{"compound": "triclinic C24H16CoN10Se2", "space_group": "P-1, No. 2", "method": "r²SCAN+rVV10", "mean Bader charge on cobalt atoms [e]": 1.39, "mean Bader charge on carbon atoms [e]": 0.25, "mean Bader charge on nitrogen atoms [e]": -0.89, "mean Bader charge on hydrogen atoms [e]": 0.10, "mean Bader charge on selenium atoms [e]": -0.01}
{"compound": "monoclinic La5 Se6 Sr1", "space_group": "C2/m, No. 12", "method": "r²SCAN+rVV10", "mean Bader charge on strontium atoms [e]": 1.41, "mean Bader charge on lanthanum atoms [e]": 1.56, "mean Bader charge on selenium atoms [e]": -1.53}
{"compound": "monoclinic F5 Mn1 Zn1", "space_group": "P21/c, No. 14", "method": "r²SCAN+U", "mean Bader charge on zinc atoms [e]": 1.56, "mean Bader charge on manganese atoms [e]": 2.06, "mean Bader charge on fluorine atoms [e]": -0.73}
{"compound": "tetragonal Cu2 Sn1 Te4", "space_group": "I-42m, No. 121", "method": "r²SCAN+rVV10", "mean Bader charge on copper atoms [e]": 0.19, "mean Bader charge on tin atoms [e]": 0.72, "mean Bader charge on tellurium atoms [e]": -0.28}
{"compound": "tetragonal Br1 Cl2 Cs2 I1 Yb1", "space_group": "I4mm, No. 107", "method": "r²SCAN+rVV10", "mean Bader charge on cesium atoms [e]": 0.84, "mean Bader charge on ytterbium atoms [e]": 1.56, "mean Bader charge on iodine atoms [e]": -0.78, "mean Bader charge on bromine atoms [e]": -0.81, "mean Bader charge on chlorine atoms [e]": -0.83}
{"compound": "tetragonal Ag1 La2 Pd4 Sn3", "space_group": "P-4m2, No. 115", "method": "DFT-r2SCAN", "mean Bader charge on lanthanum atoms [e]": 1.63, "mean Bader charge on palladium atoms [e]": -0.85, "mean Bader charge on silver atoms [e]": -0.22, "mean Bader charge on tin atoms [e]": 0.11}
{"compound": "rhombohedral B1 Br12 Ce7", "space_group": "R-3, No. 148", "method": "r²SCAN+U", "mean Bader charge on cerium atoms [e]": 1.60, "mean Bader charge on boron atoms [e]": -2.29, "mean Bader charge on bromine atoms [e]": -0.74}
{"compound": "monoclinic Ag1 Ca2 Cs3 F9", "space_group": "C2/m, No. 12", "method": "DFT-r2SCAN", "mean Bader charge on cesium atoms [e]": 0.91, "mean Bader charge on silver atoms [e]": 1.27, "mean Bader charge on calcium atoms [e]": 1.67, "mean Bader charge on fluorine atoms [e]": -0.81}
{"compound": "hexagonal Cs2 F6 Hg1", "space_group": "P63mc, No. 186", "method": "DFT-r2SCAN", "mean Bader charge on cesium atoms [e]": 0.94, "mean Bader charge on mercury atoms [e]": 1.77, "mean Bader charge on fluorine atoms [e]": -0.61}
{"compound": "cubic Al1 La2 Mg1", "space_group": "Fm-3m, No. 225", "method": "DFT-r2SCAN", "mean Bader charge on lanthanum atoms [e]": 0.92, "mean Bader charge on magnesium atoms [e]": -0.05, "mean Bader charge on aluminum atoms [e]": -1.78}
{"compound": "tetragonal Pd3 Sb4 Sr2 Zr1", "space_group": "P-4m2, No. 115", "method": "DFT-r2SCAN", "mean Bader charge on strontium atoms [e]": 1.44, "mean Bader charge on zirconium atoms [e]": 1.43, "mean Bader charge on palladium atoms [e]": -0.75, "mean Bader charge on antimony atoms [e]": -0.51}
{"compound": "hexagonal Pd2 Sn3 Y3", "space_group": "P-62m, No. 189", "method": "DFT-r2SCAN", "mean Bader charge on yttrium atoms [e]": 1.66, "mean Bader charge on palladium atoms [e]": -1.41, "mean Bader charge on tin atoms [e]": -0.72}
{"compound": "tetragonal Al3 Co1 Mn2", "space_group": "P4/mmm, No. 123", "method": "DFT-r2SCAN", "mean Bader charge on manganese atoms [e]": -0.51, "mean Bader charge on cobalt atoms [e]": -2.39, "mean Bader charge on aluminum atoms [e]": 1.14}
{"compound": "triclinic C11H4F3NS", "space_group": "P-1, No. 2", "method": "r²SCAN+rVV10", "mean Bader charge on carbon atoms [e]": 0.25, "mean Bader charge on hydrogen atoms [e]": 0.08, "mean Bader charge on nitrogen atoms [e]": -1.34, "mean Bader charge on sulfur atoms [e]": 0.28, "mean Bader charge on fluorine atoms [e]": -0.68}
{"compound": "tetragonal Ba1 Ge1 Sc1", "space_group": "P4/nmm, No. 129", "method": "DFT-r2SCAN", "mean Bader charge on barium atoms [e]": 0.99, "mean Bader charge on scandium atoms [e]": 1.38, "mean Bader charge on germanium atoms [e]": -2.37}
{"compound": "Ca4GaSi3", "space_group": "Pmm2", "method": "DFT-r2SCAN", "mean Bader charge on calcium atoms [e]": 1.35, "mean Bader charge on gallium atoms [e]": -1.19, "mean Bader charge on silicon atoms [e]": -1.40}
{"compound": "La2Pd12Si7", "space_group": "P-3", "method": "DFT-r2SCAN", "mean Bader charge on lanthanum atoms [e]": 1.58, "mean Bader charge on palladium atoms [e]": -0.54, "mean Bader charge on silicon atoms [e]": 0.48}
{"compound": "cubic Cd1 F8 Rb6", "space_group": "Fm-3m, No. 225", "method": "DFT-r2SCAN", "mean Bader charge on rubidium atoms [e]": 0.89, "mean Bader charge on cadmium atoms [e]": 1.46, "mean Bader charge on fluorine atoms [e]": -0.85}
{"compound": "tetragonal Ga1 Pt2 Sc3", "space_group": "P4/mmm, No. 123", "method": "DFT-r2SCAN", "mean Bader charge on scandium atoms [e]": 1.60, "mean Bader charge on platinum atoms [e]": -1.81, "mean Bader charge on gallium atoms [e]": -1.17}
{"compound": "monoclinic Ag1 Ga4 In1", "space_group": "C2/m, No. 12", "method": "DFT-r2SCAN", "mean Bader charge on silver atoms [e]": -0.29, "mean Bader charge on indium atoms [e]": 0.31, "mean Bader charge on gallium atoms [e]": -0.01}
{"compound": "orthorhombic Al1 N2 Ti4", "space_group": "Cmcm, No. 63", "method": "DFT-r2SCAN", "mean Bader charge on titanium atoms [e]": 1.27, "mean Bader charge on aluminum atoms [e]": -1.27, "mean Bader charge on nitrogen atoms [e]": -1.90}
{"compound": "TaRh6Zn5", "space_group": "Cmmm", "method": "DFT-r2SCAN", "mean Bader charge on tantalum atoms [e]": 1.60, "mean Bader charge on rhodium atoms [e]": -0.62, "mean Bader charge on zinc atoms [e]": 0.43}
{"compound": "orthorhombic Ag14 Mg1 Pd1", "space_group": "Amm2, No. 38", "method": "DFT-r2SCAN", "mean Bader charge on magnesium atoms [e]": 1.57, "mean Bader charge on palladium atoms [e]": -0.52, "mean Bader charge on silver atoms [e]": -0.07}
{"compound": "tetragonal Sb1 Se1 Sn2", "space_group": "P4/mmm, No. 123", "method": "r²SCAN+rVV10", "mean Bader charge on tin atoms [e]": 0.64, "mean Bader charge on antimony atoms [e]": -0.38, "mean Bader charge on selenium atoms [e]": -0.90}